DFT results

Formula, Space group, System, Method, Remark, Result
MnScInTe3, P21/m, -, r²SCAN+rVV10, -, largest on-site spin moment (sphere-integrated) 4.18 μ_B
BiInTa2O8, "P-1, no. 2", -, r²SCAN, -, absolute value of eQV_zz/h at the indium nucleus 115 MHz; highest pure quadrupole resonance frequency of indium 17.7 MHz
Hf4PSe5, "C2/m, no. 12", -, r²SCAN, -, reflectance at 450 nm 39 %; reflectance at 550 nm 46 %; reflectance at 633 nm 48 %; reflectance at 650 nm 47 %
TaRu3, "P63/mmc, no. 194", -, r²SCAN, -, optical absorption per unit volume of a small spherical particle in water between 400 and 700 nm 8.3 μm²/μm³; optical absorption per unit volume of a small spherical particle in water between 700 and 1350 nm 2.9 μm²/μm³
telluronevskite (Bi3TeSe2), -, -, r²SCAN+rVV10, -, average QTAIM charge of Bi 0.67 e; average QTAIM charge of Te -0.48 e; average QTAIM charge of Se -0.77 e
Hf2Cu2Zn, "P4/mbm, no. 127", -, r²SCAN, -, reflectance at 450 nm 50 %; reflectance at 550 nm 51 %; reflectance at 633 nm 56 %; reflectance at 650 nm 57 %
KCoRuCl6, "C2, no. 5", -, r²SCAN+U+rVV10, -, T_N 6.4 K; molecular-field ordering temperature 17 K; Curie-Weiss temperature θ_CW -4.4 K; width of the magnon spectrum 7.1 meV; maximum spin wave speed c_max 1.4 km/s; minimum magnon velocity v_min 0.39 km/s
BiGeSbO6, "P312, no. 149", -, r²SCAN, -, density of states effective mass for electrons 0.45 m₀; conduction band effective density of states N_c at room temperature 7.7e+18 per cm³; E_CB2 − E_CB1 1.62 eV; effective hole mass 0.66 m₀; density-of-states mass m_d* for holes 1.0 m₀; N_V (300 K) 2.6e+19 per cm³
alpha-Hg2MoO4, -, -, r²SCAN+rVV10, -, average volume of mercury atoms by Bader partitioning 23.9 Å³; average volume of molybdenum atoms by Bader partitioning 9.2 Å³; average volume of oxygen atoms by Bader partitioning 13.7 Å³
Ti2CoCu, P4/mmm, -, r²SCAN, "metallic, and in good metals electrons carry most of the heat", Pugh's ductility index (B/G) 2.22; speed of sound (longitudinal) 6.07 km/s; shear wave velocity 3.22 km/s; mean sound speed 3.60 km/s; Debye temperature 446 K; amorphous limit of the lattice thermal conductivity 1.2 W/(m K)
La8Ag, "I4/mmm, no. 139", -, r²SCAN, -, unscreened plasma frequency 3.11 eV; √⟨v_F²⟩ 2.98 ×10⁵ m/s; ρ·λ 16.7 ×10⁻¹⁶ Ω m²; smallest principal plasma frequency 2.82 eV; maximum plasma energy ħω_p 3.63 eV; ρ × λ (best axis) 12.9 ×10⁻¹⁶ Ω m²
Ti4CoNiP2, "Pm, no. 6", -, r²SCAN, -, reflectance at 450 nm 50 %; reflectance at 550 nm 50 %; reflectance at 633 nm 50 %; reflectance at 650 nm 51 %
full-Heusler Ni2MnSn, -, 119Sn Mössbauer spectrum, r²SCAN, -, isomeric shift of Sn referred to CaSnO3 or SnO2 1.26 mm/s; nuclear quadrupole splitting of Sn 0.00 mm/s
Mg2NiPt, "Cmmm, no. 65", -, r²SCAN, -, volume per atom 14.7 Å^3/atom
BaSr2PbCl8, "Pmmm, no. 47", -, r²SCAN+rVV10, -, density of states effective mass for electrons 2.3 m₀; conduction band effective density of states N_c at room temperature 8.8e+19 per cm³; E_CB2 − E_CB1 0.22 eV; effective hole mass 2.4 m₀; density-of-states mass m_d* for holes 3.9 m₀; N_V (300 K) 2e+20 per cm³
Mg5AgAu3, "P63/mcm, no. 193", -, r²SCAN, -, electron occupation of the 4d subshell per silver atom 9.9; E_F-referenced center of mass of the occupied Ag 4d partial DOS -5.17 eV; electron occupation of the 5d subshell per gold atom 9.8; E_F-referenced center of mass of the occupied Au 5d partial DOS -5.02 eV
La2YMg3, "P4/mmm, no. 123", -, r²SCAN, -, absorptive part of the interband relative permittivity at 3 eV 9.7; absorptive part of the interband relative permittivity at 5 eV 4.6
La2Pd2AsP, "P-6m2, no. 187", -, r²SCAN, -, NN Pd–As separation 2.51 Å; NN Pd–P separation 2.51 Å; NN La–Pd separation 3.19 Å
CsK2LaI6, "R3, no. 146", -, r²SCAN+rVV10, -, VBM-referenced center of mass of the occupied La 4f partial DOS -0.44 eV; electron occupation of the 5p subshell per iodine atom 5.5; VBM-referenced center of mass of the occupied I 5p partial DOS -0.74 eV
La3AuSnS7, "P63, no. 173", -, r²SCAN, -, theoretical band-gap energy 2.26 eV
Pb4GeTeS4, R3m, -, r²SCAN+rVV10 shifted to the HSE06 gap, -, "n(E ⊥ c) at 589 nm 5.46; n (E ∥ c, λ = 589 nm) 5.16"
YCu3Rh4O12, "Im-3, no. 204", -, r²SCAN+U, -, J_s 0.34 T; Fermi-level spin polarization -87 %
Sr2MgIn3Al4, "P-4m2, no. 115", -, r²SCAN, -, average QTAIM charge of Sr 1.37 e; average QTAIM charge of Mg 1.41 e; average QTAIM charge of In -1.31 e; average QTAIM charge of Al -0.06 e
TiRhAl, P-62m, -, r²SCAN, -, reflectance at 450 nm 50 %; reflectance at 550 nm 58 %; reflectance at 633 nm 53 %; reflectance at 650 nm 54 %
Sr4BiO7, "P21, no. 4", -, r²SCAN, -, hole effective mass at 6° from [101] 3.2 m₀; b-axis hole effective mass 4.1 m₀; hole effective mass at 9° from [10−1] 16 m₀
Pt3Ga2Ge, P21/m, -, r²SCAN, -, principal EFG component V_zz at the Ge site 9.62 ×10²¹ V/m²; η of the EFG at Ge 0.45; absolute value of eQV_zz/h at the germanium nucleus 45.6 MHz; highest pure quadrupole resonance frequency of germanium 7.47 MHz
In2SnSe5, "P1, no. 1", -, HSE06, -, theoretical band-gap energy 1.74 eV
Ac2PtO4, "Cmce, no. 64", -, r²SCAN, -, electron effective mass along b 1.5 m₀; electron effective mass m_e* along the c direction 1.5 m₀
Ni3RhAs8, "P2/m, no. 10", -, r²SCAN, -, volume per atom 16.6 Å^3/atom
Ti2RhPtCu2Al2, P-4m2, -, r²SCAN, -, real permittivity ε′ at 633 nm -2.0; imaginary part of the dielectric constant at a wavelength of 633 nm 21
CuGaSeS, Cc, -, r²SCAN, -, electron occupation of the 3d subshell per copper atom 9.8; VBM-referenced center of mass of the occupied Cu 3d partial DOS -1.87 eV; electron occupation of the 4s subshell per gallium atom 1.0; VBM-referenced center of mass of the occupied Ga 4s partial DOS -8.27 eV; electron occupation of the 4p subshell per gallium atom 1.7; electron occupation of the 4p subshell per selenium atom 4.6
CaPdGaGe2, I-4m2, -, r²SCAN, -, Ca 3d projected DOS at the Fermi level (states/eV per Ca atom) 0.24; Pd 4d projected DOS at the Fermi level (states/eV per Pd atom) 0.21; Ga 4s projected DOS at the Fermi level (states/eV per Ga atom) 0.083; Ga 4p projected DOS at the Fermi level (states/eV per Ga atom) 0.10; Ge 4s projected DOS at the Fermi level (states/eV per Ge atom) 0.042; Ge 4p projected DOS at the Fermi level (states/eV per Ge atom) 0.24